DFT results

| Crystal | System | Method | Remark | Net spin on all the Ba atoms [electrons] | Net spin on all the Hf atoms [electrons] | Net spin on all the O atoms [electrons] |
|---|---|---|---|---|---|---|
| m-hafnium dioxide | barium atom occupying a hafnium lattice site adjacent to a barium atom occupying a hafnium lattice site, q = -1, S = 1/2, approximately C1 symmetry | PBEsol on HSE06 geometries | this charge is never the stable one | 0.02 | -0.01 | 0.98 |